Computed values

monoclinic Au2S2Sb [C2/m, No. 12] was studied in r2SCAN + spin-orbit coupling, where its spin-orbit-induced spin splitting in the valence band equals 0.00 meV, its VB spin-splitting coefficient α equals 0.00 eV Å, its CB spin splitting equals 0.00 meV and its conduction-band spin-splitting constant α equals 0.00 eV Å. Within r2SCAN + spin-orbit coupling, monoclinic Mo4O15Y2 [P21/c, No. 14] is found to have a spin-orbit-induced spin splitting in the valence band of 0.00 meV, a VB spin-splitting coefficient α of 0.00 eV Å, a CB spin splitting of 0.00 meV and a conduction-band spin-splitting constant α of 0.00 eV Å. orthorhombic Rb3S4Ta [Pnma, No. 62] was studied in r2SCAN + spin-orbit coupling, where its spin-orbit-induced spin splitting in the valence band equals 0.00 meV, its VB spin-splitting coefficient α equals 0.00 eV Å, its CB spin splitting equals 0.00 meV and its conduction-band spin-splitting constant α equals 0.00 eV Å. HgAl2Se4 [Fd-3m] was studied in r2SCAN + spin-orbit coupling, where its spin-orbit-induced spin splitting in the valence band equals 0.00 meV, its VB spin-splitting coefficient α equals 0.00 eV Å, its CB spin splitting equals 0.00 meV and its conduction-band spin-splitting constant α equals 0.00 eV Å. Within r2SCAN + spin-orbit coupling, triclinic C10H20I2Si2 [P-1, No. 2] is found to have a spin-orbit-induced spin splitting in the valence band of 0.00 meV, a VB spin-splitting coefficient α of 0.00 eV Å, a CB spin splitting of 0.00 meV and a conduction-band spin-splitting constant α of 0.00 eV Å. rhombohedral Br3CsTl [R-3, No. 148] was studied in r2SCAN + spin-orbit coupling, where its spin-orbit-induced spin splitting in the valence band equals 0.00 meV, its VB spin-splitting coefficient α equals 0.00 eV Å, its CB spin splitting equals 0.00 meV and its conduction-band spin-splitting constant α equals 0.00 eV Å. Within r2SCAN + spin-orbit coupling, monoclinic K2N6Re2Th [C2/m, No. 12] is found to have a spin-orbit-induced spin splitting in the valence band of 0.00 meV, a VB spin-splitting coefficient α of 0.00 eV Å, a CB spin splitting of 0.00 meV and a conduction-band spin-splitting constant α of 0.00 eV Å. Within r2SCAN + spin-orbit coupling, Pb6Sb6S17 [P21212] is found to have a spin-orbit-induced spin splitting in the valence band of 0.00 meV, a VB spin-splitting coefficient α of 0.05 eV Å and a CB spin splitting of 0.00 meV.